Calculated properties

1. trigonal Ba₃Lu₂MoO₉ (space group P3̄m1, #164): r2SCAN (remark: without LO-TO splitting) highest optical phonon frequency at Γ 788 cm-1